compound; system; method; remark; defect charge q stable over the whole GaN bandgap [e]
a Si dangling bond (backed by three N) with B in place of the Si near the interface of Si3N4 on the polar faces of GaN; 5.1 Å into the amorphous Si3N4 from interface 2, the N face, (000-1), of GaN against Si3N4; HISS; "one site in one model; shallow levels aren't counted"; 0.00
an N vacancy with added O near the interface of Al2SiO5 on GaN(0001); 1.5 Å into the GaN from interface 1, the Ga face, (0001), of GaN against Al2SiO5; HSE06; "one site in one model; shallow levels aren't counted"; 1